First-principles data

transition-state theory on RPBE//r²SCAN+rVV10 predicts that the reaction H* + H* → H2(g) (recombinative desorption) at the two atoms of the upper terrace's last dimer (Ge-H and Ge-H) on stepped H-covered Si(001)-(2×1) with SB steps of the rebonded type (4.73 nm² cell) (remark: r2SCAN+rVV10 missed its lab check on barriers) has a common logarithm of the reaction rate constant over the barrier (s⁻¹) at T = 400 °C of 0.6, a common logarithm of the reaction rate constant over the barrier (s⁻¹) at T = 600 °C of 3.7, a common logarithm of the reaction rate constant over the barrier (s⁻¹) at T = 800 °C of 5.6 and a common logarithm of the reaction rate constant over the barrier (s⁻¹) at T = 1000 °C of 6.9.
transition-state theory on HSE06-D3(BJ)//r²SCAN+rVV10 gives the etch step (*O)2SiF2 + HF(g) + HF(g) → (*O)SiF3 + *OH + HF(g) (HF breaking the Si-O back bond, with a second HF as the proton's relay; once the site has reacted with 1 HF) on a-SiO2 with 4.1 OH/nm² (at a site where one Si atom starts bonded to F at 1.57, F at 1.57, O at 1.61, O at 1.61 Å, 1.45 nm² cell) (remark: r2SCAN+rVV10 missed its lab check on barriers; one patch of a glass that a learned potential made; one site of one small amorphous model; the surface is metastable, as it has a lower form) a base-10 logarithm of the forward rate constant in s⁻¹ at 25 °C, with the adsorbed state as the initial state of -10.9, a base-10 logarithm of the forward rate constant in s⁻¹ at 250 °C, with the adsorbed state as the initial state of -1.3 and a base-10 logarithm of the forward rate constant in s⁻¹ at 600 °C, with the adsorbed state as the initial state of 3.8.
transition-state theory on rev-vdW-DF2//r²SCAN+rVV10 predicts that the reaction Si-H* + B2H6 → Si-B2H5* + H2 (ligand exchange on a hydrogen-ended surface) on Si(100)-(2×1), with one H on each dimer atom (1.18 nm² cell) (remark: not checked against measurements; other bonds change too) has a base-10 logarithm of the rate constant (s⁻¹) at 300 °C, with the adsorbed state as the initial state of 1.4.
transition-state theory on HSE06-D3(BJ)//r²SCAN+rVV10 with a ωB97M-V cluster correction gives the etch step (*Ge)3Ge(OH) + HF(g) → (*Ge)2GeF(OH) + *GeH (HF breaking the Ge-Ge back bond) on Ge(111), with one H on each top Ge atom (1.25 nm² cell) (remark: r2SCAN+rVV10 missed its lab check on barriers) a log10 of the forward rate constant (s⁻¹) at 25 °C, starting from the adsorbed reactant of -25.1, a log10 of the forward rate constant (s⁻¹) at 250 °C, starting from the adsorbed reactant of -8.9 and a log10 of the forward rate constant (s⁻¹) at 600 °C, starting from the adsorbed reactant of -0.2.